Crystal & Space group & Case & Theory & Room-temperature resistivity [μΩ cm] \\
\hline
BaZn₂InSn & #119 & at the lattice parameters of BaAu₂InSn & DFT (PBEsol) & 22.2 \\
MgHfNiZn & #216 & - & DFT (PBEsol) & 25.3 \\
TiNbCAs & #186 & - & DFT (r2SCAN) & 26.9 \\
SrCuGe & #187 & - & DFT (PBEsol) & 24.2 \\
SrRu₂Ga₃ & #191 & at the lattice parameters of CaRu₂Ga₃ & DFT (PBEsol) & 47.8 \\
SrMgAg₂ & #166 & - & DFT (PBEsol) & 8.3 \\
Ti₂WPt & #225 & at the lattice parameters of Ti₂WCu & DFT (r2SCAN) & 12.9 \\
Ca2Rh3Pt2B4 & Fmmm & - & DFT (r2SCAN) & 42.6 \\